DFT results

* Ti3W5 [Im-3m]: GGA-PBEsol (remark: without LO-TO splitting) highest Γ-point phonon frequency 288 cm⁻¹
* C6H12AgN2O8 [P-1], at 4 GPa: HSE06+D3(BJ) (remark: doubtful: the average over energy may be far from the value at the Fermi level itself, and can even change the other way) electronic DOS in a window of about ±0.4 eV centered on the Fermi energy 0.095 states/eV per atom
* trigonal Ge5Si10C [P3m1]: GGA-PBEsol E_f 0.17 eV per atom
* tetragonal Sr4PBiO [I4mm]: vdW-DF-cx V/N 28.8 A^3/atom
* tetragonal CaLaIr4As4 [P4/mmm], +4.5% biaxial strain parallel to (001): r²SCAN ε⊥ (normal to the (001) plane) -5.886 %
* monoclinic Sc5HfN6 [C2/m], -0.5% strain applied along the [100] axis: HSE electronic DOS in a window of about ±0.4 eV centered on the Fermi energy 0.103 states/eV per atom
* hexagonal Li2Ba2SbBi [P-6m2]: GGA-PBEsol E_f -0.92 eV per atom
* tetragonal AgCu3Zn4 [P4/mmm]: r2SCAN+D3(BJ) V/N 12.9 A^3/atom
* Ba3Ge2Si2 [Immm], +1.5% biaxial strain in the (001) plane: r²SCAN a-axis length 4.254 Å, lattice parameter b 5.169 Å, c-axis lattice parameter 19.11 Å, crystal density 4.846 g/cm³, mean nearest-neighbor separation 2.898 Å, distance from germanium to the closest atom in its first coordination shell 2.515 Å
* trigonal YTaN2 [P3m1], P3m1 configuration, 25% heteroatomic pairs: r²SCAN crystal density 10.05 g/cm³, mean nearest-neighbor separation 2.262 Å, a-axis length 3.227 Å, c-axis lattice parameter 21.84 Å
* hexagonal MnGe [P6/mmm], nonmagnetic calculation: LDA+SOC electronic DOS in a window of about ±0.4 eV centered on the Fermi energy 1.507 states/eV per atom
* cubic TaPt3 [Fm-3m]: r²SCAN crystal density 19.97 g/cm³, mean nearest-neighbor separation 2.745 Å, a-axis length 6.340 Å, average distance from the Pt site to its 8 nearest neighbors 2.745 Å
* ScPdLiAl [I-4m2]: HSE minimum optical phonon frequency ω_min at the Γ point (imaginary modes negative) 147.1 cm⁻¹
* trigonal CsGeBiI6 [P312]: HSE theoretical E_gap 3.11 eV
* tetragonal MgMnSi [P4/nmm], ε = +2.4% along [001], all other strain components zero: PET-OMat-S (machine-learned potential) E(ε) − E(0) 4.307 meV per atom, uniaxial tensile stress (negative in compression) 3.585 GPa
* Si4Ge7C5 [Pm]: HSE (remark: doubtful: it includes the strain energy of another functional's geometry) E_f 0.59 eV per atom